Q: What does OFR2 give for Cu4Si (I4/m) (+0.5% axial strain in the [110] direction)?
A: The density of states within about 0.2 eV of the Fermi level is 0.257 states/eV per atom.

Q: What does LDA give for HfVRuNi (P4mm) (fixed HfTiRuNi cell)?
A: The density of states within about 0.2 eV of the Fermi level is 1.280 states/eV per atom, the mean Fermi velocity is 1.914 10⁵ m/s and the largest spin moment on one atom is 0.000 μB.

Task: estimate the r2SCAN result for HfFe4Co (F-43m).
Answer: density of states within about 0.2 eV of the Fermi level 0.812 states/eV per atom, spin polarisation near the Fermi level -60.77 %, shear modulus (Hill average) 52.96 GPa, Young's modulus (Hill average) 143.9 GPa, elastic constant C11 234.1 GPa and elastic constant C12 136.8 GPa

Task: estimate the PBEsol+SOC result for Ba2VO4 (I4/mmm).
Answer: density of states within about 0.2 eV of the Fermi level 0.388 states/eV per atom, largest spin moment on one atom 0.706 μB and largest orbital moment on one atom, in size 0.028 μB

Task: estimate the HSE06 result for FeCoPd6 (P4/mmm) (P = 10 GPa).
Answer: density of states within about 0.2 eV of the Fermi level 0.447 states/eV per atom, spin polarisation near the Fermi level -57.24 % and largest spin moment on one atom 3.731 μB

Task: estimate the MS2 result for MgLa2CoO6 (R-3).
Answer: density of states within about 0.2 eV of the Fermi level 0.488 states/eV per atom, spin polarisation near the Fermi level -99.92 % and largest spin moment on one atom 0.693 μB

Task: estimate the WC result for Fe2Co (P-3m1) (-1.2% biaxial strain in the (0001) plane).
Answer: density of states within about 0.2 eV of the Fermi level 0.800 states/eV per atom, mean Fermi velocity 3.619 10⁵ m/s, spin polarisation near the Fermi level -28.80 %, largest spin moment on one atom 2.465 μB, magnetocrystalline anisotropy (positive for an easy axis) 0.090 meV/atom and magnetocrystalline anisotropy per volume (positive for an easy axis) 1.340 MJ/m³

Task: estimate the r2SCAN result for Hf2Mn3Co (R-3m).
Answer: density of states within about 0.2 eV of the Fermi level 0.614 states/eV per atom, spin polarisation near the Fermi level 36.06 % and largest spin moment on one atom 2.429 μB